Computed values

| compound | space group | method | result | lab value |
|---|---|---|---|---|
| LiF3 | R-3m | r2SCAN | conduction-band density-of-states effective mass 3.4 m_0; N_C (300 K) 1.5e+20 cm⁻³; effective hole mass 4.6 m_0; valence band DOS mass 20 m_0; effective valence band density of states (300 K) 2.3e+21 cm⁻³; E(VB) − E(VB−1) 0.00 eV | - |
| Nd3O7Ta | Cmcm | r2SCAN | conduction-band density-of-states effective mass 7.6 m_0; N_C (300 K) 5.2e+20 cm⁻³; splitting between the lowest and second-lowest conduction bands 0.23 eV; effective hole mass 1.9 m_0; valence band DOS mass 2.4 m_0; effective valence band density of states (300 K) 9.2e+19 cm⁻³ | - |
| F6K2Te | P31c | r2SCAN | conduction-band density-of-states effective mass 1.5 m_0; N_C (300 K) 4.5e+19 cm⁻³; splitting between the lowest and second-lowest conduction bands 0.67 eV; effective hole mass 15 m_0; valence band DOS mass 25 m_0; effective valence band density of states (300 K) 3.2e+21 cm⁻³ | - |
| BaMgCdBr6 | P-31c | r2SCAN+rVV10 | conduction-band density-of-states effective mass 0.45 m_0; N_C (300 K) 7.5e+18 cm⁻³; splitting between the lowest and second-lowest conduction bands 0.30 eV; effective hole mass 5.7 m_0; valence band DOS mass 11 m_0; effective valence band density of states (300 K) 8.8e+20 cm⁻³ | - |
| paraelectric rubidium dihydrogen orthophosphate | I-42d | r2SCAN | conduction-band density-of-states effective mass 0.50 m_0; N_C (300 K) 8.8e+18 cm⁻³; splitting between the lowest and second-lowest conduction bands 1.96 eV; effective hole mass 14 m_0; valence band DOS mass 20 m_0; effective valence band density of states (300 K) 2.3e+21 cm⁻³ | - |
| As3Ca2Mg2 | C2/m | r2SCAN | conduction-band density-of-states effective mass 0.80 m_0; N_C (300 K) 1.8e+19 cm⁻³; splitting between the lowest and second-lowest conduction bands 0.75 eV; effective hole mass 0.52 m_0; valence band DOS mass 0.94 m_0; effective valence band density of states (300 K) 2.3e+19 cm⁻³ | - |
| C34H22S4 | C2/m | r2SCAN+rVV10 | conduction-band density-of-states effective mass 3.5 m_0; N_C (300 K) 1.7e+20 cm⁻³; splitting between the lowest and second-lowest conduction bands 0.45 eV; effective hole mass 2.0 m_0; valence band DOS mass 2.3 m_0; effective valence band density of states (300 K) 8.8e+19 cm⁻³ | - |
| K5LaO4 | Immm | r2SCAN | conduction-band density-of-states effective mass 0.52 m_0; N_C (300 K) 9.5e+18 cm⁻³; splitting between the lowest and second-lowest conduction bands 1.13 eV; effective hole mass 13 m_0; valence band DOS mass 16 m_0; effective valence band density of states (300 K) 1.6e+21 cm⁻³ | - |
| B-type scandium sesquioxide | C2/m | r2SCAN | conduction-band density-of-states effective mass 2.7 m_0; N_C (300 K) 1.1e+20 cm⁻³; splitting between the lowest and second-lowest conduction bands 0.30 eV; effective hole mass 2.0 m_0; valence band DOS mass 2.0 m_0; effective valence band density of states (300 K) 7.2e+19 cm⁻³ | - |
| CdAs2 (cadmium diarsenide) | P21/c | r2SCAN+rVV10 | conduction-band density-of-states effective mass 0.15 m_0; N_C (300 K) 1.5e+18 cm⁻³; splitting between the lowest and second-lowest conduction bands 0.56 eV; effective hole mass 0.28 m_0; valence band DOS mass 0.76 m_0; effective valence band density of states (300 K) 1.7e+19 cm⁻³ | CdAs2 (tetragonal, I4122): hole mass = 0.346 m_e (single crystal, transverse, cyclotron resonance) |
| C12H30IKN6O6 | R-3 | r2SCAN+rVV10 | conduction-band density-of-states effective mass 0.70 m_0; N_C (300 K) 1.5e+19 cm⁻³; splitting between the lowest and second-lowest conduction bands 1.35 eV; effective hole mass 9.7 m_0; valence band DOS mass 14 m_0; effective valence band density of states (300 K) 1.3e+21 cm⁻³ | - |
| Cu2V2O7 (copper divanadate) | C2/c | r2SCAN | conduction-band density-of-states effective mass 3.6 m_0; N_C (300 K) 1.7e+20 cm⁻³; energy separation to the next conduction band of the same spin 0.18 eV; effective hole mass 1.7 m_0; valence band DOS mass 2.2 m_0; effective valence band density of states (300 K) 8e+19 cm⁻³ | - |